The initial uptake of (cyclopentadienyl)tris(dimethylamido)hafnium after the inhibitor (dimethylamino)trimethylsilane (100 Pa; a full layer wherever it stays) on bare Ru(0001) versus amorphous HfO2 with 6.7 OH per nm² (precursor at 10 Pa) was studied in transition-state theory on rev-vdW-DF2//r²SCAN+rVV10 (no better than guessing on published processes) (remark: this method missed its lab check on sticking probabilities; first steps on ideal surfaces, not a film's selectivity; one patch of a glass that a learned potential made; this approach missed its lab check on selectivity; uptake on HfO2 is rough; uptake on Ru(0001) may be too high), where its log10 of the uptake rate on Ru(0001) over that on HfO2 (150 °C) equals 11.6 and its log10 of the uptake rate on Ru(0001) over that on HfO2 (250 °C) equals 9.4.